DFT results

Q: What does LAK on r²SCAN geometries give for a Zn atom (bonded to 5 O; 3.42 Å from the defect) at interstitial H (charge -1; as H on metal; nearest metals Zn at 1.7 Å, Zn at 1.7 Å, Ga at 2.8 Å, Zn at 3.4 Å and Ga at 3.5 Å) in amorphous InGaZnO4 (remark: such values missed their lab check; a learned potential made the glass; usually not the lowest form at this charge; includes a lasting rearrangement of the glass)?
A: The ⁶⁷Zn C_Q is -25.1 MHz.

Q: What does rev-vdW-DF2//r²SCAN+rVV10 give for dicobalt hexacarbonyl tert-butylacetylene adsorbed on bare Ru(0001) (1.01 nm² cell) (remark: this method missed its lab check on desorption; the adsorbed molecule has a nearly broken bond)?
A: The molecular ΔE_ads (negative for binding) is -6.34 eV.

Q: What does PBEsol on r²SCAN geometries give for one impact of a neutral 6.8 eV Xe atom on clean Pt(111) (incident axis tilted 45° from the surface normal, two top-layer Pt atoms 1.71 and 0.47 Å off axis, slab T = 0 K, at the time step of largest force on the projectile) (remark: not checked against measurements; one trajectory, not a mean)?
A: The system potential energy measured from that of the unperturbed target and the free projectile is 1.68 eV.

Task: estimate the optB88-vdW//r²SCAN+rVV10 result for the reaction O-[C3H9Si]* + TiBr4 → O-TiBr3* + [C3H9Si]Br at a full inhibitor layer of (dimethylamino)trimethylsilane (bound by SiMe3(NMe2) + H* → SiC3H9* + C2H7N; 0.7 per nm²) on methylated a-SiO2 representing SiOCH, with surface densities of 2.8 nm⁻² for Si-CH3 and 1.4 nm⁻² for OH (simulation cell cross-section 1.45 nm²) (remark: not checked against measurements; one patch of a glass that a learned potential made; the slab may have a lower form).
Answer: transition-state energy relative to the separated reactants 1.24 eV, activation barrier from the adsorbed state 1.93 eV, reaction energy to the adsorbed products, relative to the separated reactants -0.36 eV and E(separated products) − E(separated reactants) 0.04 eV

Task: estimate the r²SCAN-D4/SMD//B3LYP-D4 result for the aqueous cleavage of the Si-O bond of Si(OH)F2-OSiH3 (a cluster model of SiO2) by water (helped by acetic acid) (with 3 extra explicit water molecules and 1 M etchant, via an associative route) (remark: this method missed its lab check).
Answer: G(INT3, adduct) − G(separated reactants) at 25 °C 34.9 kJ/mol and Gibbs free energy change from the separated reactants to the product complex at 25 °C 14.9 kJ/mol

Q: What does r²SCAN with half a core hole give for an O atom (neighbours In at 2.07 Å (which has 5 O), In at 2.12 Å (6 O), In at 2.14 Å (6 O)) in In-Ga-Zn oxide (amorphous, 4:2:3 metal atomic ratio) (defect-free, melt-quenched sample 3, broadened by 1 eV, energy scale aligned to the experimental peak of ZnO) (remark: such values missed their lab check; a learned potential made the glass)?
A: The oxygen K-edge XAS onset (0.25 Mb cross-section threshold) is 531.05 eV, the O K-edge absorption centroid position in the 528–548 eV window is 538.33 eV, the location of the 1st of 3 maxima in the O K-edge absorption cross-section is 532.9 eV, the E_peak (O K-edge XAS, 2nd of 3 peaks) is 538.4 eV and the O K-edge absorption peak energy (3rd of 3 peaks) is 540.8 eV.

Task: estimate the HSE06 on r²SCAN+rVV10 geometries result for antipolar orthorhombic Pbca ZrO2 with cation fractions of 9.38% aluminum and 9.38% vanadium (no applied stress, one SQS realization with cell contents Zr26Al3V3O64) (remark: not checked against measurements).
Answer: calculated band gap (counting any defect levels) 3.2 eV

Task: estimate the RPA@PBEsol//r²SCAN+rVV10 result for NH3 adsorbed on hydroxylated wurtzite ZnO(10-10), with 3.0 terminal OH, 3.0 bridging OH and 3.0 H2O per nm² (coverage 0.75 per nm², intact) (remark: not checked against measurements).
Answer: adsorption energy (negative if bound) -0.38 eV